Simulation summary

compound; symmetry; method; result
La6NiAg2; P21/c; r²SCAN; DOS at the Fermi level 1.14 per eV per atom
Ca3CoN3; P63/m; r²SCAN; volume 15.8 A^3/atom
LaAuIn2; Cmcm; r²SCAN; "EFG tensor eigenvalue V_zz for La 6.43 ×10²¹ V/m²; (V_xx − V_yy)/V_zz at the La site 0.25; absolute value of the nuclear quadrupole coupling constant of lanthanum 32.0 MHz; position of the highest-frequency peak in the lanthanum NQR spectrum 6.82 MHz; EFG tensor eigenvalue V_zz for In 4.86 ×10²¹ V/m²; (V_xx − V_yy)/V_zz at the In site 0.16"
HgMn4Br8; R-3m; r2SCAN+U+rVV10; "effective density of states in the valence band at room temperature 1e+20 cm^-3; E(VB) − E(VB−1) in the spin channel of the valence-band maximum 0.67 eV; energy spacing ΔE between the α- and β-spin valence-band tops 0.17 eV"
ZrTi3Se6; R-3; r²SCAN; volume 21.9 A^3/atom
Y5Rh2Bi; I4/mcm; r²SCAN; net magnetization 0.05 μ_B/atom
Ba2(C3O3N3)(OCN); P-1; GW (G0W0@r2SCAN); "calculated smallest valence-to-conduction band separation at the same k-point 6.99 eV; Z factor at the valence band edge 0.79; quasiparticle renormalization factor Z at the CBM 0.83; calculated E_g^SOC 6.94 eV; calculated min. direct gap (incl. SOC) 6.99 eV"
RbNbO(SO4)2; Pnma; r²SCAN; energy offset between the first and second valence bands 0.00 eV
La5GaBi2; Pbam; r²SCAN; "T_C 359 K; magnetic ordering temperature in the mean-field approximation 538 K; Curie–Weiss temperature 537 K; magnon bandwidth 489 meV"
Ti6MnP2; P-62m; r²SCAN; "bare conduction-electron plasma energy E_p 2.60 eV; smallest eigenvalue of the unscreened plasma frequency tensor 1.90 eV; lowest-energy plasmon 18.47 eV; −ε_1/ε_2 at 633 nm 0.14; solar absorptance α_s (opaque) 41 %; visible transmittance T_vis at a film thickness of 10 nm 23 %"
C15H13Br2ClN2O3; P-1; r2SCAN+rVV10; "EFG tensor eigenvalue V_zz for Cl 35.1 ×10²¹ V/m²; (V_xx − V_yy)/V_zz at the Cl site 0.06; absolute value of the nuclear quadrupole coupling constant of chlorine 69.3 MHz; position of the highest-frequency peak in the chlorine NQR spectrum 34.7 MHz"
Sc6NpO12; R-3; r2SCAN+U; volume 11.8 A^3/atom